Computed values

When an N atom (in C9H17N2Zr; bonded to 2 C and Zr, and to Ga of the surface) of the adsorbed product of the step O-H* + ZrCp(NMe2)3 → O-Zr(C5H5)(NMe2)2* + HNMe2 on hydroxylated β-Ga₂O₃(010) at a terminal OH coverage of 5.8 nm⁻² and a bridging OH coverage of 5.8 nm⁻² (adsorbed at a surface density of 0.73 × 10¹⁴ per cm²) is calculated with r2SCAN ΔSCF on r2SCAN+rVV10 geometries (remark: its lab check passed, but had no case like this; the product may have lower forms), the core-level N 1s binding energy (from the vacuum level of the adsorbate-free surface, calibrated to one measured line) is 402.86 eV.
We ran HSE06 ΔSCF on r2SCAN+rVV10 geometries on a surface N atom (bonded to 3 Ga, and to Si of the adsorbate; 0.1 Å above the adsorbate-free surface's top heavy atom; one of 2 alike) beside reacted Si2Cl6 (split into Cl4Si2 (on Ga and N) and 2 × Cl (on Ga)) on clean (10-10) surface of GaN (adsorbed at a surface density of 1.01 × 10¹⁴ per cm²) (remark: its lab check passed, but had no case like this; other products may be lower) and found that its core-level N 1s binding energy (from the vacuum level of the adsorbate-free surface, calibrated to one measured line) is 402.90 eV and its core-level N 1s binding-energy shift (relative to the substrate's own line) is 1.11 eV.
We ran RPBE ΔSCF on r2SCAN+rVV10 geometries on an N atom (bonded to 2 C and Sb, and to Cu of the surface; one of 2 alike) of intact adsorbed Sb(NMe2)3 on clean Cu(111) surface (adsorbed at a surface density of 1.14 × 10¹⁴ per cm²) (remark: its lab check passed, but had no case like this) and found that its core-level N 1s binding energy (from the Fermi level, calibrated to one measured line) is 397.50 eV.
When a surface N atom (bonded to H and Si, and to O of the adsorbate; donating an H bond to O; 1.3 Å below the adsorbate-free surface's top heavy atom) beside adsorbed atomic O on β-Si₃N₄(0001) surface with 6.0 OH and 6.0 NH groups per nm² (adsorbed at a surface density of 0.67 × 10¹⁴ per cm²) is calculated with r2SCAN ΔSCF on r2SCAN+rVV10 geometries (remark: its lab check passed, but had no case like this; the surface is metastable, as it has a lower form; a bond of the surface opens), the core-level N 1s binding energy (from the vacuum level of the adsorbate-free surface, calibrated to one measured line) is 405.37 eV, the core-level N 1s binding-energy shift (relative to the substrate's own line) is 2.54 eV, the initial-state part of the N 1s shift (relative to the substrate's own line) is 1.99 eV and the final-state (screening) part of the N 1s shift (relative to the substrate's own line) is 0.55 eV.
We ran PBEsol ΔSCF on r2SCAN+rVV10 geometries on an N atom (in C8H26N4Zr; bonded to H, 2 C and Zr; donating an H bond to O; one of 2 alike) of reacted Zr(NMe2)4 (turned into C8H26N4Zr (with H2 from the slab, on O)) on hydroxyl-terminated monoclinic HfO₂ (-111) (terminal OH: 2.3 nm⁻², bridging OH: 2.3 nm⁻², H₂O: 2.3 nm⁻²) (adsorbed at a surface density of 0.76 × 10¹⁴ per cm²) (remark: its lab check passed, but had no case like this; other products may be lower) and found that its core-level N 1s binding energy (from the vacuum level of the adsorbate-free surface, calibrated to one measured line) is 404.70 eV.
We ran PBEsol ΔSCF on r2SCAN+rVV10 geometries on an N atom (bonded to C and Ta) of intact adsorbed Ta(NtBu)(NEt2)3 on clean Si(100)-p(2×2) with buckled dimers (adsorbed at a surface density of 0.42 × 10¹⁴ per cm²) (remark: its lab check passed, but had no case like this; at best metastable, as a reacted form is lower) and found that its core-level N 1s binding energy (from the vacuum level of the adsorbate-free surface, calibrated to one measured line) is 402.49 eV.
When a surface N atom (bonded to 4 Ta, and to Si of the adsorbate; 0.3 Å above the adsorbate-free surface's top heavy atom) beside reacted SiH3Cl (split into SiH2 (on N and Ta), H (on Ta) and Cl (on Ta)) on clean, distorted cubic TaN(100) surface (adsorbed at a surface density of 0.65 × 10¹⁴ per cm²) is calculated with RPBE ΔSCF on r2SCAN+rVV10 geometries (remark: its lab check passed, but had no case like this; the thin slab distorts; the surface is metastable, as it has a lower form; the slab is probably too thin, so it may be 0.4 eV off; other products may be lower), the core-level N 1s binding energy (from the Fermi level, calibrated to one measured line) is 397.86 eV and the core-level N 1s binding-energy shift (relative to the substrate's own line) is -0.59 eV.
We ran r2SCAN ΔSCF on r2SCAN+rVV10 geometries on an N atom (in C10H31N5Ta; bonded to H, 2 C and Ta; donating an H bond to O) of reacted Ta(NMe2)5 (turned into C10H31N5Ta (with H from the slab, on O)) on hydroxylated monoclinic ZrO2(-111), with 4.5 bridging OH per nm² (coverage 0.75 per nm²) (remark: its lab check passed, but had no case like this; other products may be lower) and found that its core-level N 1s binding energy (from the vacuum level of the adsorbate-free surface, calibrated to one measured line) is 404.21 eV.
We ran PBEsol ΔSCF on r2SCAN+rVV10 geometries on an N atom (in a molecule with no bond to the surface; bonded to 2 C and Ta; N-C 1.45 Å, N-Ta 1.97 Å) of intact adsorbed Ta(NMe2)5 on clean (110) surface of NiAl (adsorbed at a surface density of 1.08 × 10¹⁴ per cm²) (remark: its lab check passed, but had no case like this; the hole is probably overscreened in this small cell; a charge-transfer final state, so the main line may lie higher) and found that its core-level N 1s binding energy (from the Fermi level, calibrated to one measured line) is 398.87 eV.
When an N atom (bonded to 2 H and C, and to Rh of the surface) of intact adsorbed tBuNH2 on clean Rh(111) surface (adsorbed at a surface density of 1.01 × 10¹⁴ per cm²) is calculated with r2SCAN ΔSCF on r2SCAN+rVV10 geometries (remark: its lab check passed, but had no case like this), the core-level N 1s binding energy (from the Fermi level, calibrated to one measured line) is 399.55 eV.
We ran r2SCAN ΔSCF on r2SCAN+rVV10 geometries on an N atom (bonded to 2 C and Hf) of intact adsorbed Hf(NEtMe)4 on clean (10-10) surface of AlN (adsorbed at a surface density of 0.59 × 10¹⁴ per cm²) (remark: its lab check passed, but had no case like this; partly dissociated, with a bond stretched by over 18%; at best metastable, as a reacted form is lower) and found that its core-level N 1s binding energy (from the vacuum level of the adsorbate-free surface, calibrated to one measured line) is 402.98 eV, its core-level N 1s binding-energy shift (relative to the substrate's own line) is 1.87 eV, its initial-state part of the N 1s shift (relative to the substrate's own line) is 1.48 eV and its final-state (screening) part of the N 1s shift (relative to the substrate's own line) is 0.39 eV.
When an N atom (bonded to 2 C and Si; one of 2 alike) of intact adsorbed SiH2(NMe2)2 on Ir(111), with a quarter layer of O in fcc hollows (2×2) (coverage 0.98 per nm²) is calculated with RPBE ΔSCF on r2SCAN+rVV10 geometries (remark: its lab check passed, but had no case like this; at best metastable, as a reacted form is lower), the core-level N 1s binding energy (from the Fermi level, calibrated to one measured line) is 398.56 eV.
We ran HSE06 ΔSCF on r2SCAN+rVV10 geometries on an N atom (in C2CoNO3; bonded to O and Co) of the adsorbed product of the step Co(CO)3(NO) → Co(CO)2(NO)* + CO on α-cristobalite SiO₂(101) slab with single (Q3) silanols at a coverage of 4.9 nm⁻² (adsorbed at a surface density of 0.61 × 10¹⁴ per cm²) (remark: its lab check passed, but had no case like this; the product may have lower forms) and found that its core-level N 1s binding energy (from the vacuum level of the adsorbate-free surface, calibrated to one measured line) is 407.26 eV.
We ran r2SCAN ΔSCF on r2SCAN+rVV10 geometries on an N atom (in NH2; bonded to 2 H, and to Al of the surface) of the adsorbed product of the step NH3 → NH2* + H* (NH3 dissociates at a bond to H) on bare α-Al2O3(0001) (coverage 0.73 per nm²) (remark: the product may have lower forms) and found that its core-level N 1s binding energy (from the vacuum level of the adsorbate-free surface, calibrated to one measured line) is 402.35 eV.
We ran HSE06 ΔSCF on r2SCAN+rVV10 geometries on an N atom (in C5H9N2, which has no bond to the surface; bonded to 3 C; one of 2 alike) of reacted 1,3-dimethylimidazol-2-ylidene (turned into C5H9N2 (with H from the slab, with no bond to the surface)) on hydroxyl-covered anatase TiO₂(001) with a terminal OH density of 4.7 × 10¹⁴ cm⁻² (adsorbed at a surface density of 0.78 × 10¹⁴ per cm²) (remark: the real surface's full reconstruction is left out; other products may be lower) and found that its core-level N 1s binding energy (from the vacuum level of the adsorbate-free surface, calibrated to one measured line) is 407.97 eV.
We ran r2SCAN ΔSCF on r2SCAN+rVV10 geometries on an N atom (bonded to 2 C and Hf) of intact adsorbed HfCp(NMe2)3 on pristine (010) facet of Pnma NiSi (smallest lattice constant b) (adsorbed at a surface density of 0.44 × 10¹⁴ per cm²) (remark: its lab check passed, but had no case like this; the thin slab distorts; the surface is metastable, as it has a lower form) and found that its core-level N 1s binding energy (from the Fermi level, calibrated to one measured line) is 398.13 eV.